rev-vdW-DF2 predicts that AgCo4Ti5 in P4/mmm has a D(E) averaged from about 0.2 eV below to about 0.2 eV above EF of 1.218 states/eV per atom, a spin polarization near the Fermi level of 12.13 % and a maximum atom-resolved spin moment of 0.640 Bohr magnetons.
LDA predicts that Sc3Cu2Li in P4/mmm (on the lattice of Sc3Cu2Zn) has a D(E) averaged from about 0.2 eV below to about 0.2 eV above EF of 0.826 states/eV per atom.
SG4 gives Nb5Zr4 in P-3m1 a D(E) averaged from about 0.2 eV below to about 0.2 eV above EF of 1.331 states/eV per atom.
r²SCAN+rVV10 gives Cr2N in P42/mnm a D(E) averaged from about 0.2 eV below to about 0.2 eV above EF of 1.102 states/eV per atom and an E − E(P-31m) of 75.31 meV/atom.
r²SCAN+SOC gives NbPd2 in Immm (-1.2% biaxial strain in the (001) plane) a D(E) averaged from about 0.2 eV below to about 0.2 eV above EF of 0.586 states/eV per atom, a mean magnitude of the group velocity on the Fermi surface of 5.768 10⁵ m/s, a strain energy of 5.321 meV/atom and a mean in-plane normal stress in the tension-positive convention of -4.634 GPa.
optB88-vdW predicts that C2Lu3 in P-3m1 (on the lattice of Sc3C2) has a D(E) averaged from about 0.2 eV below to about 0.2 eV above EF of 0.666 states/eV per atom.
LDA gives PbPd2 in P63/mmc a D(E) averaged from about 0.2 eV below to about 0.2 eV above EF of 0.529 states/eV per atom.
PBEsol predicts that CoLi2MgN2 in R3m (remark: not the ground state) has a D(E) averaged from about 0.2 eV below to about 0.2 eV above EF of 0.408 states/eV per atom, an isotropic shear modulus μ (Hill approximation) of 80.05 GPa, an E_VRH of 194.3 GPa, an elastic stiffness coefficient c11 of 215.8 GPa, an elastic stiffness coefficient c12 of 53.00 GPa and an elastic stiffness coefficient c13 of 73.58 GPa.
HSEsol gives AgTi4 in R-3m a D(E) averaged from about 0.2 eV below to about 0.2 eV above EF of 0.768 states/eV per atom.
r2SCAN predicts that CLu3Tl in Pm-3m has a D(E) averaged from about 0.2 eV below to about 0.2 eV above EF of 0.081 states/eV per atom, an isotropic shear modulus μ (Hill approximation) of 81.96 GPa, an E_VRH of 190.9 GPa, an elastic stiffness coefficient c11 of 215.8 GPa, an elastic stiffness coefficient c12 of 34.32 GPa and an elastic stiffness coefficient c44 of 76.59 GPa.
HSE12s gives Sc3AsSeS in Imm2 (-0.5% biaxial strain in the (001) plane) a D(E) averaged from about 0.2 eV below to about 0.2 eV above EF of 0.361 states/eV per atom.
optB88-vdW gives Zr3Ru3Ge2Si in P-62m a D(E) averaged from about 0.2 eV below to about 0.2 eV above EF of 0.464 states/eV per atom.
HISS predicts that Ag2Mg3SnZr2 in Fmmm (on the lattice of Zr2Ag2In3Sn) has a D(E) averaged from about 0.2 eV below to about 0.2 eV above EF of 0.523 states/eV per atom.
HSEsol predicts that CoMnNi3 in I4mm has a D(E) averaged from about 0.2 eV below to about 0.2 eV above EF of 0.239 states/eV per atom, a spin polarization near the Fermi level of -14.48 % and a maximum atom-resolved spin moment of 3.862 Bohr magnetons.
PBEsol predicts that AsAuSr in P-6m2 (at 0.5 GPa) has a D(E) averaged from about 0.2 eV below to about 0.2 eV above EF of 0.161 states/eV per atom.
vdW-DF-cx gives Ca2LaPt2PdSn3 in Amm2 a D(E) averaged from about 0.2 eV below to about 0.2 eV above EF of 0.505 states/eV per atom.